Calculated properties

* wurtzite-phase Al0.75Sc0.25N (0001) layer between two grounded B-terminated ZrB2 (0001) contacts, single-domain ordered alloy film of 8 cation planes, less abundant cation in zigzag chains, atomically sharp contacts to AlB2-type ZrB2 strained to the film: TASK on r2SCAN+rVV10 geometries (remark: the same calculation in r2SCAN+rVV10 missed its lab check; includes any change in the interface's bonding) change in the electron barrier on polarization switching (pointing away from the electrode minus toward it) -1.28 eV
* a shorted capacitor of polar (Pca21) Hf0.5Zr0.5O2 (001) between Ir(001) electrodes, 8 cation planes thick, ordered alloy, fcc Ir strained to fit the film, abrupt single-domain model, polarization counted from cubic fluorite: RPBE on r2SCAN+rVV10 geometries (remark: the same calculation in r2SCAN+rVV10 missed its lab check; the electrode is strained by up to 7.4%; an electrode reconstructed; includes any change in the interface's bonding) change in the electron barrier on polarization switching (pointing away from the electrode minus toward it) -0.45 eV
* a shorted capacitor of polar (Pca21) Hf0.5Zr0.5O2 (001) between W(110) electrodes, 8 cation planes thick, ordered alloy, bcc W strained to fit the film, abrupt single-domain model, polarization counted from cubic fluorite, with Y in place of all the outermost cations and 1/2 O removed for each outermost cation at its top interface, at the bottom electrode: spin-polarized r2SCAN+rVV10 on geometries relaxed without spin (remark: the same calculation in r2SCAN+rVV10 missed its lab check; includes any change in the interface's bonding) change in the electron barrier on polarization switching (pointing away from the electrode minus toward it) -0.54 eV
* shorted FeCAP made of (001)-oriented Pca21 Hf0.5Zr0.5O2 and Pt(110) electrodes, single-domain ordered-alloy film of 8 cation layers, abrupt interfaces, fcc-Pt coherently strained to the film, cubic fluorite as the polarization reference: LDA on r2SCAN+rVV10 geometries (remark: the same calculation in r2SCAN+rVV10 missed its lab check; the electrode is strained by up to 5.7%; an electrode reconstructed; includes any change in the interface's bonding) change in the electron barrier on polarization switching (pointing away from the electrode minus toward it) -0.45 eV
* tetragonal-phase (P4mm) PbTiO3(001) with RuO2-terminated SrRuO3(001) top and bottom contacts shorted together, 17 cation planes thick, ending in PbO, cubic perovskite SrRuO3 strained to fit the film, abrupt single-domain model, with Ba in place of all the outermost cations at its top interface, at the bottom electrode: LDA on r2SCAN+rVV10 geometries (remark: the same calculation in r2SCAN+rVV10 missed its lab check; carriers spilled into the film in r2SCAN+rVV10, so barriers and fields reflect a pinned band edge, not the interface; sensitive to spin; a band edge is near the Fermi level in r2SCAN+rVV10, so carriers may spill into the film; includes any change in the interface's bonding) change in the electron barrier on polarization switching (pointing away from the electrode minus toward it) 0.92 eV
* ferroelectric o-phase (Pca21) Hf0.5Zr0.5O2 (001) layer between two grounded Ti-terminated TiN (111) contacts, 8 cation planes thick, ordered alloy, rock-salt TiN strained to fit the film, abrupt single-domain model, polarization counted from cubic fluorite, with 1/2 O added for each outermost cation at its top interface, at the bottom electrode: spin-polarized r2SCAN+rVV10 on geometries relaxed without spin (remark: the same calculation in r2SCAN+rVV10 missed its lab check; includes any change in the interface's bonding) change in the electron barrier on polarization switching (pointing away from the electrode minus toward it) 0.34 eV
* shorted FeCAP made of (111)-oriented Pca21 Hf0.5Zr0.5O2 and Ru(0001) electrodes, 6 cation planes thick, ordered alloy, hcp Ru strained to fit the film, abrupt single-domain model, polarization counted from cubic fluorite, with 1/2 O added for each outermost cation at its top interface, at the top electrode: r2SCAN+rVV10 (remark: this method missed its lab check; includes any change in the interface's bonding) change in the electron barrier on polarization switching (pointing away from the electrode minus toward it) -0.11 eV, change in the electron barrier on polarization switching (pointing away from the electrode minus toward it, scaled to a thick film) -0.11 eV, effective screening length -0.015 Å
* shorted FeCAP made of (001)-oriented Pca21 Hf0.5Zr0.5O2 and Mo(110) electrodes, 8 cation planes thick, ordered alloy, bcc Mo strained to fit the film, abrupt single-domain model, polarization counted from cubic fluorite, with Ti in place of all the outermost cations at its top interface, at the top electrode: LDA on r2SCAN+rVV10 geometries (remark: the same calculation in r2SCAN+rVV10 missed its lab check; includes any change in the interface's bonding) change in the electron barrier on polarization switching (pointing away from the electrode minus toward it) -0.61 eV
* tetragonal P4mm PbTiO3(001) ferroelectric capacitor with Pt(001) electrodes under short-circuit boundary conditions, 17 cation planes thick, ending in PbO, fcc Pt strained to fit the film, single domain, with Ba in place of all the outermost cations at its top interface, at the bottom electrode: TASK on r2SCAN+rVV10 geometries (remark: the same calculation in r2SCAN+rVV10 missed its lab check; carriers spilled into the film in r2SCAN+rVV10, so barriers and fields reflect a pinned band edge, not the interface; an interface reacted; includes any change in the interface's bonding) change in the electron barrier on polarization switching (pointing away from the electrode minus toward it) 0.29 eV
* ferroelectric orthorhombic (Pca2_1) ZrO2(111) sandwiched between short-circuited Ir(111) electrodes, 6 cation layers thick, fcc Ir strained to match the film, abrupt interfaces, single domain, polarization referenced to cubic fluorite: LDA on r2SCAN+rVV10 geometries (remark: the same calculation in r2SCAN+rVV10 missed its lab check; includes any change in the interface's bonding) change in the electron barrier on polarization switching (pointing away from the electrode minus toward it) -0.18 eV
* wurtzite-type AlN(0001) capacitor with Co-terminated CoSi2(001) electrodes at zero bias, 8 cation layers in the film, CoSi2 (CaF2 prototype) strained to the film's in-plane lattice, sharp-interface monodomain model: r2SCAN+rVV10 (remark: this method missed its lab check; an electrode reconstructed; includes any change in the interface's bonding) change in the electron barrier on polarization switching (pointing away from the electrode minus toward it) 1.42 eV, change in the electron barrier on polarization switching (pointing away from the electrode minus toward it, scaled to a thick film) 1.50 eV, effective screening length 0.049 Å
* a shorted capacitor of wurtzite AlN (0001) between Ta(110) electrodes, 8 cation planes thick, bcc Ta strained to fit the film, abrupt single-domain model: PBEsol with a finer k-mesh on r2SCAN+rVV10 geometries (remark: the same calculation in r2SCAN+rVV10 missed its lab check; includes any change in the interface's bonding) change in the electron barrier on polarization switching (pointing away from the electrode minus toward it) -0.56 eV
* PbTiO3(001) thin-film capacitor (polar tetragonal P4mm phase) with TiN(001) electrodes at zero bias (short circuit), 16 cation planes thick, ending in TiO2 below and PbO above, rock-salt TiN strained to fit the film, abrupt single-domain model, at the top electrode: TASK on r2SCAN+rVV10 geometries (remark: the same calculation in r2SCAN+rVV10 missed its lab check; the electrode is strained by up to 8.1%; sensitive to the k-mesh; carriers spilled into the film in r2SCAN+rVV10, so barriers and fields reflect a pinned band edge, not the interface; includes any change in the interface's bonding) change in the electron barrier on polarization switching (pointing away from the electrode minus toward it) 0.08 eV
* a shorted capacitor of wurtzite Al0.67Sc0.33N (0001) between Al(111) electrodes, 8 cation planes thick, ordered alloy with zigzag chains of the rarer cation, fcc Al strained to fit the film, abrupt single-domain model, with 1/3 N removed and 1/3 O added for each outermost cation at its top interface, at the bottom electrode: TASK on r2SCAN+rVV10 geometries (remark: the same calculation in r2SCAN+rVV10 missed its lab check; an electrode reconstructed; includes any change in the interface's bonding) change in the electron barrier on polarization switching (pointing away from the electrode minus toward it) -0.25 eV
* a shorted capacitor of polar (Pca21) ZrO2 (111) between Ni(111) electrodes, 6 cation planes thick, fcc Ni strained to fit the film, abrupt single-domain model, polarization counted from cubic fluorite: RPBE on r2SCAN+rVV10 geometries (remark: the same calculation in r2SCAN+rVV10 missed its lab check; includes any change in the interface's bonding) change in the electron barrier on polarization switching (pointing away from the electrode minus toward it) -0.07 eV
* wurtzite-type AlN(0001) capacitor with N-terminated TiN(111) electrodes at zero bias, 8 cation layers thick, rock-salt TiN strained to match the film, abrupt interfaces, single domain: r2SCAN+rVV10 (remark: this method missed its lab check; an electrode reconstructed; sensitive to the k-mesh; includes any change in the interface's bonding) change in the electron barrier on polarization switching (pointing away from the electrode minus toward it) -0.40 eV, change in the electron barrier on polarization switching (pointing away from the electrode minus toward it, scaled to a thick film) -0.40 eV, effective screening length -0.013 Å
* a shorted capacitor of wurtzite Al0.67Sc0.33N (0001) between Hf(0001) electrodes, 8 cation planes thick, ordered alloy with zigzag chains of the rarer cation, hcp Hf strained to fit the film, single domain: LDA on r2SCAN+rVV10 geometries (remark: the same calculation in r2SCAN+rVV10 missed its lab check; an interface reacted; a band edge is near the Fermi level in r2SCAN+rVV10, so carriers may spill into the film; includes any change in the interface's bonding) change in the electron barrier on polarization switching (pointing away from the electrode minus toward it) -0.66 eV
* a shorted capacitor of polar (Pca21) HfO2 (001) between B-ended TiB2(0001) electrodes, 8 cation planes thick, AlB2-type TiB2 strained to fit the film, abrupt single-domain model, polarization counted from cubic fluorite: TASK on r2SCAN+rVV10 geometries (remark: the same calculation in r2SCAN+rVV10 missed its lab check; includes any change in the interface's bonding) change in the electron barrier on polarization switching (pointing away from the electrode minus toward it) -0.59 eV
* tetragonal-phase (P4mm) PbZr0.5Ti0.5O3(001) with SrO-terminated SrIrO3(001) top and bottom contacts shorted together, 17 cation planes thick, ending in (Zr,Ti)O2, ordered alloy, cubic perovskite SrIrO3 strained to fit the film, abrupt single-domain model: r2SCAN+rVV10 (remark: this method missed its lab check; sensitive to spin; a band edge is near the Fermi level in r2SCAN+rVV10, so carriers may spill into the film; includes any change in the interface's bonding) change in the electron barrier on polarization switching (pointing away from the electrode minus toward it) 2.17 eV, change in the electron barrier on polarization switching (pointing away from the electrode minus toward it, scaled to a thick film) 2.90 eV, effective screening length 0.152 Å
* shorted capacitor of wurtzite Al0.67Sc0.33N (0001) on Ti-ended TiN(111) and under Al(111), 8 cation planes thick, ordered alloy with zigzag chains of the rarer cation, rock-salt TiN and fcc Al strained to fit the film, abrupt single-domain model, at the top electrode: RPBE on r2SCAN+rVV10 geometries (remark: the same calculation in r2SCAN+rVV10 missed its lab check; the bottom electrode is strained by up to 5.6%; an electrode reconstructed; includes any change in the interface's bonding) change in the electron barrier on polarization switching (pointing away from the electrode minus toward it) 0.05 eV
* Pt(111)/wz-Al0.67Sc0.33N(0001)/Pt(111) heterostructure under short-circuit conditions, 8 cation planes thick, ordered alloy with zigzag chains of the rarer cation, fcc Pt strained to fit the film, abrupt single-domain model, with 1/3 N added for each outermost cation at its top interface, at the top electrode: r2SCAN+rVV10 (remark: this method missed its lab check; includes any change in the interface's bonding) change in the electron barrier on polarization switching (pointing away from the electrode minus toward it) 0.09 eV, change in the electron barrier on polarization switching (pointing away from the electrode minus toward it, scaled to a thick film) 0.09 eV, effective screening length 0.004 Å
* tetragonal P4mm BaTiO3(001) ferroelectric capacitor with Pt(001) electrodes under short-circuit boundary conditions, 17 cation planes thick, ending in BaO, at -3% biaxial strain, fcc Pt strained to fit the film, single domain: LDA on r2SCAN+rVV10 geometries (remark: the same calculation in r2SCAN+rVV10 missed its lab check; an interface reacted; includes any change in the interface's bonding) change in the electron barrier on polarization switching (pointing away from the electrode minus toward it) -0.25 eV
* a shorted capacitor of polar (Pca21) Hf0.5Zr0.5O2 (001) between Si-ended CoSi2(001) electrodes, 6 cation planes thick, ordered alloy, fluorite-type CoSi2 strained to fit the film, abrupt single-domain model, polarization counted from cubic fluorite: PBEsol on r2SCAN+rVV10 geometries (remark: the same calculation in r2SCAN+rVV10 missed its lab check; the electrode is strained by up to 5.1%; the film is so thin that its interfaces distort its middle; includes any change in the interface's bonding) change in the electron barrier on polarization switching (pointing away from the electrode minus toward it) 0.06 eV
* a shorted capacitor of wurtzite GaN (0001) between Cu(111) electrodes, 8 cation planes thick, fcc Cu strained to fit the film, abrupt single-domain model: RPBE on r2SCAN+rVV10 geometries (remark: the same calculation in r2SCAN+rVV10 missed its lab check; includes any change in the interface's bonding) change in the electron barrier on polarization switching (pointing away from the electrode minus toward it) -0.09 eV
* a shorted capacitor of wurtzite Zn0.67Mg0.33O (0001) between N-ended TaN(111) electrodes, 8 cation planes thick, ordered alloy with zigzag chains of the rarer cation, rock-salt TaN strained to fit the film, abrupt single-domain model: PBEsol on r2SCAN+rVV10 geometries (remark: the same calculation in r2SCAN+rVV10 missed its lab check; an electrode reconstructed; sensitive to the k-mesh; carriers spilled into the film in r2SCAN+rVV10, so barriers and fields reflect a pinned band edge, not the interface; includes any change in the interface's bonding) change in the electron barrier on polarization switching (pointing away from the electrode minus toward it) -0.47 eV
* a shorted capacitor of tetragonal (P4mm) BaTiO3 (001) between Ag(001) electrodes, 17 cation planes thick, ending in BaO, fcc Ag strained to fit the film, abrupt single-domain model: r2SCAN+rVV10 (remark: this method missed its lab check; sensitive to the k-mesh; includes any change in the interface's bonding) change in the electron barrier on polarization switching (pointing away from the electrode minus toward it) 0.76 eV, change in the electron barrier on polarization switching (pointing away from the electrode minus toward it, scaled to a thick film) 1.19 eV, effective screening length 0.154 Å
* ferroelectric o-phase (Pca21) HfO2 (111) layer between two grounded N-terminated WN (0001) contacts, single-domain slab with 6 cation planes, WN in the NiAs structure strained to fit it, atomically abrupt interfaces, polarization measured from the cubic fluorite structure: TASK on r2SCAN+rVV10 geometries (remark: the same calculation in r2SCAN+rVV10 missed its lab check; the electrode is strained by up to 5.0%; an electrode reconstructed; includes any change in the interface's bonding) change in the electron barrier on polarization switching (pointing away from the electrode minus toward it) -0.89 eV
* shorted FeCAP made of (001)-oriented Pca21 HfO2 and Rh(111) electrodes, 8 cation layers thick, fcc Rh strained to match the film, abrupt interfaces, single domain, polarization referenced to cubic fluorite: RPBE on r2SCAN+rVV10 geometries (remark: the same calculation in r2SCAN+rVV10 missed its lab check; the electrode is strained by up to 5.8%; includes any change in the interface's bonding) change in the electron barrier on polarization switching (pointing away from the electrode minus toward it) -0.38 eV